Computed values

We ran PBEsol on orthorhombic Y4Au3Al in Pmm2 and found that its density of electronic states g(E) within roughly 0.4 eV on either side of the Fermi level is 0.846 states/eV per atom.
We ran HSE12 on monoclinic ordered VW2.5Mo2.5 in C2/m and found that its density of electronic states g(E) within roughly 0.4 eV on either side of the Fermi level is 0.331 states/eV per atom.